Task: estimate the PBE+D3(BJ) result for an ultrathin sheet of rhombohedral TaS2 (R-3m) (1 layer).
Answer: average DOS within approximately ±0.2 eV of the Fermi level 0.492 states/eV per atom